According to hybrid DFT (HSE06), Ag₂HgGeS₂Te₂ (Fmm2) has a density of states within about 0.4 eV of the Fermi energy of 0.028 states/eV per atom.
At the HISS level, a neutral As interstitial (Asᵢ) in Y₄AsSe₃ (Pm-3m) (32-atom host supercell) shows a density of states within about 0.4 eV of the Fermi energy of 0.305 states/eV per atom.
According to DFT-LDA, a Zn atom occupying a Cu lattice site (ZnCu) in titanium copper antimonide Ti₅CuSb₂ (C2/c) (1 in every 4 substituted) has a density of states within about 0.4 eV of the Fermi energy of 1.178 states/eV per atom.
According to DFT (PBEsol), a Ga atom occupying an Al lattice site (GaAl) in Fe-Cu-Al compound FeCu₂Al₄ (I4/mmm) (1 in every 20 substituted) has a density of states within about 0.4 eV of the Fermi energy of 0.468 states/eV per atom.
According to DFT (r2SCAN), the Ag-Cu compound AgCu₉ (Pmmm) has a density of states within about 0.4 eV of the Fermi energy of 0.281 states/eV per atom.
At the hybrid DFT (HSE06) level, a Si atom occupying an Al lattice site (Si_Al) in V-Mo-Al compound V₆MoAl (Amm2) (1 in every 4 substituted) shows a density of states within about 0.4 eV of the Fermi energy of 0.752 states/eV per atom.
At the hybrid DFT (HSE06) level, Hf substituting for Sc in Sc2C (P-3m1) (1 in 18) shows a density of states within about 0.4 eV of the Fermi energy of 0.566 states/eV per atom.
According to DFT (r2SCAN), a neutral Te-on-Ge antisite in Sc7Ge2Te2 (Imm2) (33-atom cell) has a density of states within about 0.4 eV of the Fermi energy of 0.885 states/eV per atom.
According to SG4, the sodium boride Na₃B₂₀ (P2/m) has a density of states within about 0.4 eV of the Fermi energy of 0.093 states/eV per atom.
At the N12 level, a Pd atom occupying a Co lattice site (PdCo) (next to 10 Co and 2 Fe) in Fe-Co compound FeCo₅ (P-62m) (1 in every 30 substituted) shows a density of states within about 0.4 eV of the Fermi energy of 1.302 states/eV per atom, a spin polarization near E_F of -34.78 %, a net spin magnetisation per cell of 58.52 Bohr magnetons and a largest single-site spin moment (m_max) of 2.393 Bohr magnetons.
At the DFT (PBEsol) level, the La-Au compound LaAu₆ (C2/c) shows a density of states within about 0.4 eV of the Fermi energy of 0.369 states/eV per atom.
At the hybrid DFT (HSE06) level, the Mg-Cu-Pb compound Mg₁₅CuPb₈ (F-43m) shows a density of states within about 0.4 eV of the Fermi energy of 0.125 states/eV per atom.
At the optB88-vdW level, rutile-type iridium dioxide shows a density of states within about 0.4 eV of the Fermi energy of 0.479 states/eV per atom.
At the HSEsol level, Sc3Sb2Te (C2/m) shows a density of states within about 0.4 eV of the Fermi energy of 0.306 states/eV per atom.
At the OFR2 level, an As atom occupying a N lattice site (AsN) (site 3 of 5) in Hf₃Zr₃CN₅ (Pmm2) (1 in every 10 substituted) shows a density of states within about 0.4 eV of the Fermi energy of 0.297 states/eV per atom.
According to hybrid DFT (HSE06), a neutral La vacancy defect (VLa) (site 1 of 2) in La₆NSe₃S₂ (C2/m) (36-atom host supercell) has a density of states within about 0.4 eV of the Fermi energy of 0.321 states/eV per atom.
According to optB88-vdW, a neutral Si vacancy in Sc2AlSi2 (Immm) (40-atom cell) has a density of states within about 0.4 eV of the Fermi energy of 0.494 states/eV per atom.
At the hybrid DFT (HSE06) level, a Hf atom occupying a Ti lattice site (HfTi) in A15 Ti₃Ir (1 in every 24 substituted) (remark: doubtful: the cells may differ in a second way, such as a distortion that only some of them made, so their differences needn't come from the stated change) shows a density of states within about 0.4 eV of the Fermi energy of 0.821 states/eV per atom.
According to TM, YCuBC (P4/nmm) has a density of states within about 0.4 eV of the Fermi energy of 0.280 states/eV per atom.
At the DFT (PBEsol) level, Sn substituting for Si in Sc3CuZn3Si2 (P31m) (1 in 6) shows a density of states within about 0.4 eV of the Fermi energy of 0.326 states/eV per atom.
At the DFT (r2SCAN) level, the Hf-Ga-Tl compound HfGaTl₂ (Fmmm) shows a density of states within about 0.4 eV of the Fermi energy of 0.346 states/eV per atom.
According to GAM, a Ge atom occupying a Si lattice site (GeSi) in barium gallium silicide Ba₂Ga₃Si (Fmmm) (1 in every 4 substituted) has a density of states within about 0.4 eV of the Fermi energy of 0.568 states/eV per atom.
According to DFT (PBEsol), an Al atom occupying a B lattice site (AlB) in tantalum molybdenum boride TaMo₂B₂ (P4/mbm) (1 in every 12 substituted) has a density of states within about 0.4 eV of the Fermi energy of 0.440 states/eV per atom.
According to DFT (PBEsol), the Sc-Mn-Ni compound ScMn₃Ni₈ (P3m1) has a density of states within about 0.4 eV of the Fermi energy of 0.929 states/eV per atom, a spin polarization near E_F of -32.97 % and a largest single-site spin moment (m_max) of 3.653 Bohr magnetons.
At the DFT (PBEsol) level, the Sr-Au-Zn compound Sr₂AuZn₃ (Fmmm) shows a density of states within about 0.4 eV of the Fermi energy of 0.609 states/eV per atom.
According to rMS-RPBEl, a Ga atom occupying a Pt lattice site (GaPt) in platinum palladium aluminum silicide PtPd₃Al₃Si (R3) (1 in every 4 substituted) has a density of states within about 0.4 eV of the Fermi energy of 0.267 states/eV per atom.
According to DFT (r2SCAN), Pb substituting for Mg in Sr2MgAg (Fm-3m) (1 in 8) has a density of states within about 0.4 eV of the Fermi energy of 0.748 states/eV per atom.
At the mBEEF level, V7Pd (Im-3m) (remark: doubtful: the average over energy may be far from the value at the Fermi level itself, and can even change the other way) shows a density of states within about 0.4 eV of the Fermi energy of 1.245 states/eV per atom.
At the DFT (r2SCAN) level, a neutral Ti-on-Pd antisite (TiPd) in Ti-Pd-Cu compound Ti₂PdCu₂ (P4/nmm) (40-atom host supercell) shows a density of states within about 0.4 eV of the Fermi energy of 0.655 states/eV per atom.
According to DFT (r2SCAN), Ta2NbMo5 (I4/mmm) has a density of states within about 0.4 eV of the Fermi energy of 0.544 states/eV per atom.
According to PBEsol+D3(BJ), Si₄CGe₃ (Pmm2) has a density of states within about 0.4 eV of the Fermi energy of 0.090 states/eV per atom.
According to AM05, a Se atom occupying a N lattice site (SeN) (next to 4 W) in tantalum tungsten nitride TaWN₂ (P3m1) (dopant: Se, 6.25%) (remark: doubtful: the cells may differ in a second way, such as a distortion that only some of them made, so their differences needn't come from the stated change) has a density of states within about 0.4 eV of the Fermi energy of 0.406 states/eV per atom.